Calculated properties

cubic AuRhSnTi [F4̄3m] by PBEsol → cell volume per atom 16.7 Å3/atom